Simulation summary

crystal	space group	functional	result
Na3TmBi2S6	C2/m	r²SCAN	density of states effective mass for electrons 1.4 m_e; conduction band effective density of states N_c at 300 K 4.1e+19 cm^-3; E_CB2 − E_CB1 0.85 eV; hole effective mass m_p* 0.66 m_e; m_h* (DOS) 1.2 m_e; N_v at 300 K 3.2e+19 cm^-3
C11H8O4	P-1, triclinic	r2SCAN+rVV10	density of states effective mass for electrons 4.6 m_e; conduction band effective density of states N_c at 300 K 2.5e+20 cm^-3; E_CB2 − E_CB1 0.02 eV; hole effective mass m_p* 6.3 m_e; m_h* (DOS) 6.9 m_e; N_v at 300 K 4.5e+20 cm^-3
RbHTe	Amm2, orthorhombic	r2SCAN+rVV10	density of states effective mass for electrons 3.8 m_e; conduction band effective density of states N_c at 300 K 1.9e+20 cm^-3; E_CB2 − E_CB1 2.23 eV; hole effective mass m_p* 1.3 m_e; m_h* (DOS) 2.0 m_e; N_v at 300 K 6.9e+19 cm^-3
ErNaCl4	P2/c, monoclinic	r2SCAN+rVV10	density of states effective mass for electrons 2.7 m_e; conduction band effective density of states N_c at 300 K 1.1e+20 cm^-3; E_CB2 − E_CB1 0.00 eV; hole effective mass m_p* 5.1 m_e; m_h* (DOS) 8.1 m_e; N_v at 300 K 5.8e+20 cm^-3
CeRb2Br4F2	C2/m, monoclinic	r2SCAN+rVV10	density of states effective mass for electrons 42 m_e; conduction band effective density of states N_c at 300 K 6.8e+21 cm^-3; E_CB2 − E_CB1 0.12 eV; hole effective mass m_p* 1.9 m_e; m_h* (DOS) 3.5 m_e; N_v at 300 K 1.6e+20 cm^-3
Pu2AgK3S6	C2/m, monoclinic	r2SCAN+rVV10	density of states effective mass for electrons 9.8 m_e; conduction band effective density of states N_c at 300 K 7.7e+20 cm^-3; energy of the next same-spin conduction band above the lowest conduction band 0.00 eV; E_CBM(opposite spin) − E_CBM 1.31 eV; hole effective mass m_p* 3.0 m_e; m_h* (DOS) 5.3 m_e
NpBeBaS4	P2_1/m, monoclinic	r²SCAN	density of states effective mass for electrons 12 m_e; conduction band effective density of states N_c at 300 K 1.1e+21 cm^-3; energy of the next same-spin conduction band above the lowest conduction band 0.00 eV; E_CBM(opposite spin) − E_CBM 0.89 eV; hole effective mass m_p* 0.73 m_e; m_h* (DOS) 0.70 m_e
BeB2H8	C2/c, monoclinic	r2SCAN+rVV10	density of states effective mass for electrons 4.0 m_e; conduction band effective density of states N_c at 300 K 2e+20 cm^-3; E_CB2 − E_CB1 0.00 eV; hole effective mass m_p* 3.5 m_e; m_h* (DOS) 6.4 m_e; N_v at 300 K 4.1e+20 cm^-3